α-cristobalite SiO2(101) at a single-silanol coverage of 4.9 groups/nm², etch step (*O)3TiF + HCl(g) → (*O)2TiClF···*OH (HCl adding across the Ti-O back bond; Ti in place of the reacting Si atom), 1.63 nm² slab model
functional: HSE06-D3(BJ)//r2SCAN+rVV10
theoretical electronic band gap of the thin slab prior to the step, with surface states included: 6.39 eV
highest occupied orbital energy of the initial slab on the absolute vacuum scale: -9.16 eV
vacuum-referenced lowest unoccupied eigenvalue of the slab prior to the step: -2.77 eV
theoretical electronic band gap of the thin slab in the transition structure, with surface states included: 5.28 eV
theoretical thin-slab band gap including surface states with the products adsorbed: 5.46 eV

amorphous InGaO_x (In/Ga = 1/5), O atom (bonded to 3 Ga; 3.26 Å from the defect) at an O vacancy holding one H (charge +1; as H on metal; the missing O was bonded to 3 Ga; nearest metals Ga at 1.8 Å, Ga at 1.8 Å, Ga at 2.2 Å, Ga at 3.5 Å and Ga at 3.9 Å)
functional: r2SCAN
remark: not checked against measurements; a learned potential made the glass; without the cell's charged background, about 0.2 eV higher per unit of positive charge; with the core hole its sign may differ
initial-state O 1s core-level binding energy shift relative to the O average in the defect-free film: -0.24 eV
ΔE_B(O 1s, initial state) with respect to the same site in the defect-free cell: 0.12 eV